Calculated properties

When a Li<sub>Cd</sub> center in CdTe (substitution level 1/16) is calculated with r2SCAN, the lattice constant a is 6.538 Å, the mean distance from the doped site to its 4 nearest neighbours is 2.741 Å and the change in volume per atom is -1.143 %.
When the (110) surface of InGaS3 (C2/m) (11.0 Å film) is calculated with PET-MAD-S 1.6 (machine-learned potential), the surface energy is 0.71 J/m2.
When a neutral O interstitial in Cu2O (Pn-3m) (24-atom cell) is calculated with LDA+U, the calculated gap between filled and empty levels is 0.000 eV.
When the (010) surface of InGaSb2 (Cm) (11.4 Å film) is calculated with PBEsol (remark: doubtful), the density of states within about 0.2 eV of the Fermi level is 0.434 states/eV per atom.